{"formula": "Zn on Hf's site in free-standing monolayer 1T-HfS2", "xc": "rev-vdW-DF2", "remark": "a carrier spreads over the cell; one charge is never the lowest in HSE06 (negative U); such values missed their lab check", "(0/−) charge transition level above the VBM [eV]": 0.59, "(0/−) charge transition level below the CBM [eV]": 0.63, "defect level ε(0/-1) with respect to the vacuum level [eV]": -5.93, "(−/2−) charge transition level above the VBM [eV]": 0.60, "(−/2−) charge transition level below the CBM [eV]": 0.62, "defect level ε(-1/-2) with respect to the vacuum level [eV]": -5.92}
{"formula": "PZT 50/50", "sg": "R3m", "case": "Al_Ti", "xc": "r2SCAN with HSE06 band edges + a polaron self-interaction correction", "remark": "a charge may not be stable; the host's gap is unsure; the carriers probably lie mostly on the host's atoms; this method missed its lab check", "(+/0) charge transition level above the VBM [eV]": 0.15, "(+/0) charge transition level below the CBM [eV]": 3.73}
{"formula": "HZO", "sg": "P21", "case": "Re_Zr, ordered alloy", "xc": "r2SCAN with HSE06 band edges", "remark": "spin-orbit coupling matters here, and is left out; less sure for a partly filled d or f shell; the host's gap may be too narrow", "(0/−) charge transition level above the VBM [eV]": 4.22, "(0/−) charge transition level below the CBM [eV]": 1.48}
{"formula": "hexagonal gallium(III) nitride", "case": "nearest-neighbor Sc_Ga–Be_Ga pair, total magnetization (μB): 1 for q = 0, 0 for q = -1", "xc": "r²SCAN", "remark": "one charge would lose its carrier to a band; this method missed its lab check", "(0/−) charge transition level above the VBM [eV]": -0.01, "(0/−) charge transition level below the CBM [eV]": 2.37}
{"formula": "monoclinic hafnia", "case": "nearest-neighbor H_i–In_Hf pair, energetically preferred configuration in each charge state", "xc": "HSEsol", "remark": "the pair may not be bound; not checked against measurements", "(0/2−) charge transition level above the VBM [eV]": 4.40, "pressure coefficient of the energy separation from the VBM up to the (0/-2) level [meV/GPa]": 23, "d[E_C − ε(0/-2)]/dP [meV/GPa]": -12}
{"formula": "anatase TiO2", "sg": "I41/amd", "case": "Co on Ti's site", "xc": "DD-RSH-CAM", "remark": "less sure for a partly filled d or f shell; a charge may not be stable; this method missed its lab check", "(2−/3−) charge transition level above the VBM [eV]": 4.51, "(2−/3−) charge transition level below the CBM [eV]": 0.15}
{"formula": "bromellite (beryllia)", "case": "Ta_Be", "xc": "G0W0@r2SCAN + r2SCAN relaxation energies", "remark": "spin-orbit coupling matters here, and is left out; less sure for a partly filled d or f shell; an unsure finite-size correction; a charge may not be stable; the host's gap may be too narrow; not converged with the cell's size; not checked against measurements", "(2−/3−) charge transition level above the VBM [eV]": 9.01}
{"formula": "Lu_Mo in free-standing monolayer 2H-MoS2", "xc": "r2SCAN+rVV10 + SOC", "remark": "such values missed their lab check", "(−/2−) charge transition level above the VBM [eV]": 1.80, "(−/2−) charge transition level below the CBM [eV]": -0.07, "defect level ε(-1/-2) with respect to the vacuum level [eV]": -4.32}
{"formula": "zinc telluride", "sg": "F-43m", "case": "Co_Zn, total magnetization (μB): 3 for q = 0, 2 for q = -1", "xc": "r²SCAN", "remark": "this method missed its lab check", "(0/−) charge transition level above the VBM [eV]": 1.18, "(0/−) charge transition level below the CBM [eV]": 0.62}